DFT results

Formula & Space group & System & Theory & Remark & B 1s core-level shift relative to the perfect crystal [eV] \\
\hline
h-boron nitride & P6$_3$/mmc, #194 & Al$_{B}$–B$_{N}$ complex, at the measured lattice, charge +2, atom: B with 3 N at 1.53 to 1.67 Å and 1 Al at 2.11 Å, part of the defect & HSE06 ΔSCF on r²SCAN geometries & such values missed their lab check, which had only other elements & 2.18 \\